Calculated properties

When Be4IrIn (F-43m) (on the lattice of Be4IrAl) is calculated with HSE06, the calculated band gap Eg is 0.6 eV.

When S2Te4W3 (P1, no. 1) is calculated with optB88-vdW, the atomic volume is 25 Å³ per atom.

When LaScZn4 (P6/mmm, no. 191) is calculated with r2SCAN+SOC, the atomic volume is 20 Å³ per atom.

We ran N12 on Cs3FrI4 (Cmmm, no. 65) and found that its elastic-constant Debye temperature TD is 85.09 K.

When Pb2PdPt2 (R-3m, no. 166) is calculated with HSE06, the density of states within about 0.2 eV of the Fermi energy is 0.344 states/eV per atom, the isotropic shear modulus μ (Hill approximation) is 13.99 GPa, the E_Hill is 40.22 GPa, the c11 is 121.5 GPa, the c12 is 110.2 GPa and the c13 is 94.59 GPa.

When ZrVRu2 (P4/mmm) is calculated with RPA@PBEsol (remark: doubtful: it includes the strain energy of another functional's geometry), the excess enthalpy over a mechanical mixture of Pm-3m VRu and Pm-3m ZrRu is 70.44 meV per atom.

When AlIrLiTa (F-43m, no. 216) (at 8 GPa) is calculated with LDA, the calculated band gap Eg is 0.3 eV.

We ran B3PW91 on ordered Cd0.2Hg0.8Te (I-4m2, no. 119) and found that its calculated band gap Eg is 0.2 eV. As measured, Cd0.2Hg0.8Te (alloy, F-43m) has a band gap of 0.16 eV (298 K, optical absorption).

We ran MACE-MPA-0 (machine-learned potential) on ordered InP0.2Sb0.8 (R3m, no. 160) (-1.5% biaxial strain in the (0001) plane) and found that its E_strained − E_unstrained is 4.390 meV per atom and its average in-plane normal stress (+ tensile, − compressive) is -1.393 GPa.

We ran HISS+SOC on AlCTa2 MAX phase and found that its atomic volume is 14 Å³ per atom.

We ran PBEsol on TaMo2Ga (P4/mmm) and found that its atomic volume is 16 Å³ per atom.

When Li3NbSeTe3 (R3m, no. 160) is calculated with PBEsol+DMFT, the highest long-lived on-site d-electron moment in the paramagnetic (PM) phase is 0.092 μB and the instantaneous d-shell moment (maximum over sites) is 1.704 μB.